Calculated properties

Calculations on the hafnium nitride Hf4N (space group Pm-3m, no. 221) with HSE06 yield a calculated bandgap energy of 0.0 eV.
Calculations on Heusler HfCo2Ga with BEEF-vdW yield a total magnetic moment per atom of 0.3 Bohr magnetons per atom. As measured, it has a saturation moment per atom of 0.135 μB (at 4.2 or 5 K).
Calculations on Al2CO (space group P-4m2, no. 115) with TM yield a V/N of 11 Å3/atom.
With GGA-PBEsol, we obtain for PdNi2Al (space group P4/mmm) (-0.5% uniaxial strain along [001]) a calculated bandgap energy of 0.0 eV.
With vdW-DF, we obtain for CaAg5 intermetallic (space group F-43m, no. 216) a formation enthalpy of -0.2 eV per atom.
With GGA-PBEsol, we obtain for BeZn3SeTe3 (space group Pmm2, no. 25) an ε(0) of 11.
With HSE06, we obtain for Sc2PdZn (space group P4/mmm) a D(E) averaged from about 0.4 eV below to about 0.4 eV above EF of 0.514 states/eV per atom.
With HSE06, we obtain for ScPtCu2 intermetallic (space group P4/mmm, no. 123) (at 10 GPa) a calculated bandgap energy of 0.0 eV.
With HISS, we obtain for the rhodium indium oxide RhInO4 (space group P21/c, no. 14) (remark: doubtful) a calculated minimum direct band gap of 1.255 eV.
With HSE12s, we obtain for LaRh2Zn2B (space group P4/mmm) a V/N of 16 Å3/atom.
With GGA-PBEsol, we obtain for B2PN (space group R3m, no. 160) a bulk modulus B of 222 GPa.
With GGA-PBEsol, we obtain for SrIn4Bi2 intermetallic (space group C2/m, no. 12) (on the lattice of BaIn4Bi2) (remark: without LO-TO splitting) a highest-frequency Γ mode without LO–TO splitting of 113 cm⁻¹.